Calculated properties

r²SCAN+rVV10 on rescaled rev-vdW-DF2 geometries predicts that penetration of atomic fluorine into the scandium-terminated (010) surface of ScSi (c < a < b setting, F at 1.7 nm⁻², most stable surface site → most stable subsurface site ≤ 2.15 Å deep) (remark: not checked against measurements; the saddle leads to a state with a displaced host atom) has an overall barrier (without zero-point energy) of 3.76 eV.

r²SCAN with half a core hole predicts that an O atom (neighbours Ga at 1.80 Å (which has 4 O), Zn at 1.98 Å (4 O), Ga at 2.02 Å (5 O)) in amorphous GaZnO_x (Ga/Zn = 1/1) (undefected host, quenched structure no. 6, broadening width 1 eV, energies corrected to reproduce the experimental peak in ZnO) (remark: such values missed their lab check; a learned potential made the glass) has an onset of the O K-edge absorption (where the cross-section reaches 0.25 Mb) of 532.02 eV, a centroid of the O K-edge absorption (over 528 to 548 eV) of 538.93 eV, a peak energy of the O K-edge absorption (1st of 3 peaks) of 535.2 eV, a peak energy of the O K-edge absorption (2nd of 3 peaks) of 537.8 eV and a peak energy of the O K-edge absorption (3rd of 3 peaks) of 541.1 eV.

transition-state theory on PBEsol with r²SCAN+rVV10's prefactor gives an isolated Mg adatom at the B-type step (triangular microfacet) on Ag(111) (remark: the same calculation in r2SCAN+rVV10 missed its lab check on barriers; the prefactor is assumed, and may be tenfold off; only a scale, as the barrier is under 3 kT) a rate per path of descending the step by exchange (400 °C) of 1.4e+11 s⁻¹.

HISS predicts that interstitial oxygen near the interface between amorphous HfO₂ and the underlying amorphous In₂O₃ (2.3 Å into the amorphous In₂O₃ layer from interface #2, charge-+2 geometry bonded to 1 In + 1 O, charge--2 geometry bonded to 3 In, E_F at a-In₂O₃ VBM, against the O₂ molecule) (remark: one site in one model; not checked against measurements) has a formation energy (charge 0) of 1.09 eV.

r²SCAN on r²SCAN+rVV10 geometries predicts that an N atom (in H3N2; bonded to 2 H and N, and to Ge of the surface) of the adsorbed product of the step N2H4 → NHNH2* + H* (N2H4 dissociates at a bond to H) on pristine p(2×2)-reconstructed Ge(100) with buckled dimers (adsorbate coverage of 0.78 per nm²) (remark: the product may have lower forms) has a Bader charge of N (ground state) of -0.86 e, a Bader charge of N (with the core hole, counting its charge) of -0.98 e and an adsorbate's gain of Bader electrons with the core hole (which overstates the charge transfer) of 0.39.

BEEF-vdW on rev-vdW-DF2 geometries predicts that an ordered monolayer of the phosphonic acid C8H19O3P (R-PO(OH)2 → RPO3H* + ½ H2, R = octyl) on bare β-Mo2N(001) (3.69 molecules per nm², 2 per cell) (remark: this kind of calculation missed its lab check; r2SCAN+rVV10's magnetism here may be an artefact; such changes were mostly too negative; protons moved, so the layer isn't quite the equation's product) has a change in work function on coating of -0.94 eV.

G0W0@ωB97X-D3(BJ)//ωB97X-D3(BJ) gives gaseous PtO(OH)2 (name: dihydroxooxoplatinum) (remark: not checked against measurements) a binding energy of occupied level 7 (counted from the highest, with levels of like energy grouped) of 15.0 eV, a binding energy of occupied level 8 (counted from the highest, with levels of like energy grouped) of 15.7 eV, a binding energy of occupied level 9 (counted from the highest, with levels of like energy grouped) of 18.2 eV, a binding energy of occupied level 10 (counted from the highest, with levels of like energy grouped) of 29.1 eV and a binding energy of occupied level 11 (counted from the highest, with levels of like energy grouped) of 31.7 eV.

HSE06 gives an O atom (bonded to 2 Si at 1.65 to 1.67 Å with an angle of 170°; 1.4 Å from the defect's centre; 2.5 Å into the amorphous Si4O5N2 from the interface) at an O vacancy with added F (charge 0; spin moment 1 μB; 2.1 Å into the amorphous Si4O5N2 from the interface) in a stack of Si₄O₅N₂ layer on the (001) surface of silicon (remark: one small model of the interface) an intrinsic-atomic-orbital (IAO) charge of O (ground state) of -0.89 e.

r²SCAN+rVV10 gives the reaction AlCl3 → AlCl2* + Cl* (dissociative adsorption) on bare monoclinic HfO2(-111) (1.31 nm² cell) (remark: charges from the smooth valence density) a total Bader charge of the atoms that came from the gas (with the products adsorbed) of 0.15 e.

DD-PBE0 on HSE06 geometries gives Au on Si's site next to interstitial Li in diamond cubic Si [Fd-3m] (charge -1, spin 1/2, about C1 symmetry, nucleus: Li with 1 Au at 2.44 Å and 9 Si at 2.47 to 2.78 Å, part of the defect, 2.71 Å from the atom with the most spin) an isotropic ⁷Li hyperfine coupling a of -0.70 MHz, an axial ⁷Li hyperfine coupling b (A∥ = a + 2b) of 0.48 MHz, a quadrupole coupling eQVzz/h of ⁷Li of 0.14 MHz and a net spin on the atom (in its Voronoi cell) of 0.017 electrons.

HSE06 gives Bi on La's site in hexagonal La2O3 [P-3m1] (net spin 0 μB at charge 0 and 1 μB at charge -1, in a metastable form at charge 0) (remark: one charge is never the lowest (negative U); such values missed their lab check) a relaxation energy (charge 0, from the geometry of charge -1) of 1.43 eV, a Huang Rhys factor (charge 0, from the geometry of charge -1) of 61, an effective phonon energy (charge 0, along the 0/-1 configuration coordinate) of 20 meV and an effective phonon energy (charge -1, along the 0/-1 configuration coordinate) of 21 meV.

r2SCAN predicts that an O atom (bonded to 2 Ga; 3.29 Å from the defect) at an O vacancy holding two H (charge 0; as two H on metals; the missing O was bonded to 2 In and 1 Ga; nearest metals Ga at 1.9 Å, Ga at 2.7 Å, In at 2.9 Å, Ga at 3.2 Å and In at 3.3 Å) in amorphous In-Ga oxide (In:Ga = 1:2) (remark: such values missed their lab check; a learned potential made the glass; the sign means little, as η is near 1) has a quadrupole coupling C_Q of ¹⁷O of 5.22 MHz and a field-gradient asymmetry η of 0.92.

r²SCAN on PBEsol geometries predicts that randomly distributed Al vacancies in hexagonal Zr₄Al₃ [P6/mmm] (concentration 14% on the aluminum sublattice, 6.2 per 100 sites overall) has a rough share of the projected density of states at the Fermi level (on Zr) of 96 % and a rough share of the projected density of states at the Fermi level (on Al) of 4 %.

r²SCAN+rVV10 predicts that the reaction MoO2Cl2 → MoO2Cl* + Cl* (dissociative adsorption) on Mo(110) with an ordered (2×1) O adlayer in triply coordinated sites at θ = 1/2 (1.12 nm² supercell) (remark: its electronic state is in doubt; other bonds change too) has a Mo-Cl distance at the transition state (a bond that the reaction breaks) of 2.78 Å and a lower bound on the transition state's imaginary frequency of 79 cm-1.

PBEsol on HSE06 geometries predicts that O on N's site next to Si on B's site in h-BN [P63/mmc] (at the measured lattice, charge +1, spin 1/2, about Cs symmetry, nucleus: Si with 2 N at 1.68 Å and 1 O at 1.75 Å, part of the defect and with the most spin) has a net spin on the atom (in its Voronoi cell) of 0.549 electrons.

transition-state theory with Eckart tunneling on PBE0-D3(BJ)//ωB97X-D3(BJ) predicts that the gas-phase ligand exchange SiH2I2 + AlI3 → SiHI3 + AlHI2 (remark: not checked against measurements) has a log10 of the rate constant in cm³ molecule⁻¹ s⁻¹ (100 °C, high-pressure limit) of -23.5, a log10 of the rate constant in cm³ molecule⁻¹ s⁻¹ (200 °C, high-pressure limit) of -22.0, a log10 of the rate constant in cm³ molecule⁻¹ s⁻¹ (300 °C, high-pressure limit) of -21.0 and a log10 of the rate constant in cm³ molecule⁻¹ s⁻¹ (400 °C, high-pressure limit) of -20.3.

r2SCAN predicts that a Ge dangling bond (backed by three Ge) near the interface of HfO2 on Ge(001) (0.6 Å into the Ge from interface 1, the upper (001) face of Ge against HfO2, total charge +1, reaction: Ge-H → bare Ge + H in a nearby bond) (remark: one path at one site in one model; a route with other bond changes is lower; an end point may not be fully relaxed; the climb out of an intermediate well exceeds this barrier; more than one step, with one saddle converged; not checked against measurements) has a reverse barrier of 0.47 eV.

LAK on r²SCAN geometries gives an O atom (bonded to 2 Ga and 1 Zn; 2.26 Å from the defect) at interstitial H (charge +1; as a hydroxyl; nearest metals Ga at 2.4 Å, Ga at 2.6 Å, In at 2.6 Å, Zn at 2.8 Å and In at 3.3 Å) in amorphous In-Ga-Zn oxide (In:Ga:Zn = 1:4:1) (remark: such values missed their lab check; a learned potential made the glass; includes a lasting rearrangement of the glass) a quadrupole coupling C_Q of ¹⁷O of 3.38 MHz.

r²SCAN+rVV10 predicts that the reaction SiH2* → SiH* + H* (further dissociation; following SiH4 → SiH3* + H* and then SiH3* → SiH2* + H*; the grafted Si is bonded to four W of the surface) on clean W(110) (1.13 nm² supercell) (remark: not checked against measurements) has a reaction energy of -0.44 eV.

RPBE on r²SCAN geometries predicts that the F recoil in AlF₃ (α-AlF₃, CN = 2 (Al), 176 atoms, 0 K, knock-on along the Miller–Bravais direction [0.86 0.14 -1 0.32], 29° from the closest bond, miss distance 0.9 Å to the Al atom 1.6 Å in front, one MD run with 29.7 eV PKA energy) (remark: not checked against measurements) has an energy stored in the relaxed damage of 5.59 eV.

r²SCAN+rVV10 gives a C atom (bonded to 2 H, N and C; one of 2 alike) of intact adsorbed HNEt2 on clean Cu(111) (adsorbate coverage of 1.14 per nm²) a shortest bond length C-H of 1.09 Å, a longest bond length C-H of 1.10 Å, a bond length C-N of 1.48 Å, a bond length C-C of 1.52 Å and a height above the adsorbate-free surface's top heavy atom of 2.9 Å.

r²SCAN+rVV10 gives the etch step *RuF3 + *F → RuF4(g) (the Ru is an adatom, and takes F from the terrace) on RuAl(110) with 9.0 F per nm² on its terrace (1.00 nm² cell) (remark: other bonds change too; r2SCAN+rVV10's magnetism here may be an artefact; the initial surface has a lower form; the open-shell product is less sure) a zero-point correction to the reaction energy (to the separated products) of -0.05 eV.

r²SCAN+rVV10 predicts that polar orthorhombic (Pca21) HfO2 with In on 6.25% of the cation sites and compensating vacancies on 1.56% of the O sites (clamped to the polar phase's (111) plane at -2% biaxial strain, in its own lowest orientation, one quasi-random Hf30In2O63 cell) (remark: not checked against measurements) has an energy relative to the polar Pca21 film of 0.0 meV per formula unit.

rev-vdW-DF2 gives the reaction Cu(acac)* → Cu* + acac* on Al/Cu-terminated η2-CuAl(001) (axes b < c < a) (acac: acetylacetonate) (remark: this method puts whole depositions too far uphill) a reaction energy (each species adsorbed separately) of 0.08 eV.

r2SCAN gives a vacancy of Al next to a vacancy of N in wurtzite AlN [P63mc] (net spin 1 μB at charge -1 and 0 μB at charge -2) (remark: such values missed their lab check) a relaxation energy (charge -1, from the geometry of charge -2) of 0.62 eV, a Huang Rhys factor (charge -1, from the geometry of charge -2) of 13, an effective phonon energy (charge -1, along the -1/-2 configuration coordinate) of 37 meV, a relaxation energy (charge -2, from the geometry of charge -1) of 1.14 eV, a Huang Rhys factor (charge -2, from the geometry of charge -1) of 23 and an effective phonon energy (charge -2, along the -1/-2 configuration coordinate) of 45 meV.

PBE0-D3(BJ)/SMD//B3LYP-D4 gives the aqueous cleavage of the Si-O bond of Si(OH)F2-OSiH3 (a cluster model of SiO2) by acid hydrolysis with H3O⁺ (1 further explicit water, etchant at 1 mol/L, associative path) (remark: this method missed its lab check; with so few waters the barrier may be far off) a Gibbs energy barrier at 25 °C (largest rise from the reactants or any minimum reached first) of 106.3 kJ/mol and a log10 of the Eyring rate per bond in s⁻¹ (25 °C, 1 mol/L of etchant) of -5.8.

DD-r²SCAN predicts that a complex of substitutional germanium on the silicon site and substitutional boron on the silicon site (Ge_Si–B_Si) in alpha-quartz SiO₂ [P3₂21] (total magnetic moment 2 μB for q = +1 and 1 μB for q = 0, metastable configuration at q = 0) has a transition level above valence band (+1/0) of 1.61 eV and a transition level below conduction band (+1/0) of 8.97 eV.

LAK on r²SCAN geometries predicts that an In atom (bonded to 5 O; to 6 O without the defect; 3.63 Å from the defect) at interstitial H (charge -1; as H on metal; nearest metals In at 1.8 Å, In at 2.1 Å, Ga at 2.7 Å, Ga at 2.8 Å and In at 3.2 Å) in a-InGaZnO (In:Ga:Zn = 2:3:1) (remark: such values missed their lab check, which had only other elements; a learned potential made the glass; the structure isn't a minimum in HSE06; usually not the lowest form at this charge; includes a lasting rearrangement of the glass) has a quadrupole coupling C_Q of ¹¹⁵In of 200 MHz.

PBE0-D3(BJ) on r²SCAN+rVV10 geometries gives one He atom in LaAlO₃ glass (at one cell's lowest site, centred 2.56 Å from the nearest atom of the undisturbed glass, closest contacts He to O 2.62 Å and He to O 2.63 Å) (remark: not checked against measurements; a learned potential made the glass) a solution energy (from the free gas, negative if bound) of 0.10 eV.

r²SCAN-D4//ωB97X-D3(BJ) gives the gas-phase conversion of TaHCl₄ to TaH₂Cl₃ via protonolysis by H₂ with release of HCl (remark: the same calculation in ωB97M-V missed its lab check on activation energies; the saddle lies below the separated products) an activation enthalpy at 298 K (from separated reactants, singlet path) of 133.3 kJ/mol.

r²SCAN+rVV10 + harmonic transition-state theory on rescaled r²SCAN geometries and vibrations gives O migration by the interstitial mechanism in NbSi2 [P6222] (in the fastest direction, within the (001) plane, under 1 bar of O2, as if the solution stayed dilute and no compound formed) (remark: not checked against measurements; reaching this path from the most stable site may cost more) a log10 of the permeability in atoms/(m s) (800 °C) of 16.9.

r²SCAN+rVV10//rev-vdW-DF2 predicts that Co(acac)3 adsorbed on Co/Si-terminated CoSi2(110) (acac: acetylacetonate) (remark: the same calculation in rev-vdW-DF2 missed its lab check) has an adsorption energy (negative if bound) of -2.53 eV and a formation energy (against Co(s), CH4(g), H2O(g) and H2(g)) of 15.15 eV.